Calculated properties

crystal & symmetry & system & method & remark & result \\
\hline
SnGeIn$_4$Te$_8$ & No. 12 & 2D sheet, 2 layers & rVV10 & doubtful: the gap is so narrow that the bands may be crossed or inverted & calculated band gap 0.10 eV \\
TaNb$_4$Se$_2$S$_2$(001) surface & No. 12 & 20.8 Å film & DFT (r2SCAN) & - & work function 4.16 eV \\